First-principles data

When CsNbOBrCl3 (P1) is calculated with DFT (PBEsol), the V/N is 29 Å3/atom. When KGaH2 (Cmcm, no. 63) is calculated with PET-OMAD-S (machine-learned potential), the frequency of the lowest Γ-point optical mode (negative values denote imaginary frequencies) is 90.59 1/cm. When Hg2Zn3S5 (R3m, no. 160) (+1% uniaxial strain along [11-20]) is calculated with DFT (PBEsol), the frequency of the lowest Γ-point optical mode (negative values denote imaginary frequencies) is 22.91 1/cm. When SnGeSi6 (P-42m, no. 111) (+2.4% biaxial strain in the (001) plane) is calculated with DFT (PBEsol), the frequency of the lowest Γ-point optical mode (negative values denote imaginary frequencies) is 80.33 1/cm. When TiAuIn2 (P4/mmm, no. 123) is calculated with r2SCAN+SOC, the electronic density of states near the Fermi level (within about 0.2 eV) is 0.549 states/eV per atom and the average band velocity magnitude at EF is 4.346 10⁵ m/s. We ran DFT (PBEsol) on ZrWGe2Si2 (C2/m, no. 12) and found that its ρ is 8.456 g cm⁻³, its mean nearest-neighbour (NN) spacing is 2.687 Å, its a-axis length is 8.986 Å, its lattice parameter b is 3.300 Å, its unit-cell parameter c is 6.789 Å and its angle β between the conventional lattice vectors a and c is 111.6 deg. When Hf2ZrSe6 (R-3, no. 148) is calculated with DD-r2SCANH, the computed bandgap energy is 1.2 eV. We ran DFT (r2SCAN) on Al3PAs2 (I-4m2, no. 119) (+1.6% biaxial strain in the (110) plane) and found that its strain along the (110) plane normal is -1.558 %. We ran PET-MAD-S 1.6 (machine-learned potential) on Cd3HgO4 (Pm-3m, no. 221) and found that its frequency of the lowest Γ-point optical mode (negative values denote imaginary frequencies) is 80.05 1/cm. When LiAgB2Te4 (I-4, no. 82) is calculated with DFT (r2SCAN), the electron effective mass is 0.57 m_0. When PdSi2P3 (Imm2, no. 44) is calculated with MACE-MPA-0 (machine-learned potential), the V/N is 18 Å3/atom. When CoCuPt8 (Cmmm, no. 65) is calculated with DFT (LDA) (remark: doubtful: it includes the strain energy of another functional's geometry), the heat of formation is 0.0 eV atom⁻¹.